r²SCAN+rVV10 gives pentakis(dimethylamido)tantalum adsorbed on a full inhibitor layer of bis(dimethylamino)dimethylsilane (bound by SiMe2(NMe2)2 → SiC6H17N2* + ½ H2; 1.9 per nm²) on bare Ru(0001) slab (1.57 nm² periodic slab model) a shortest intermolecular H···H contact (molecule to inhibitor) of 1.99 angstrom, a z(Ta, precursor) − z(top heavy atom, undisturbed layer) of 2.7 angstrom and an adsorbate net charge from Bader analysis of 0.00 e.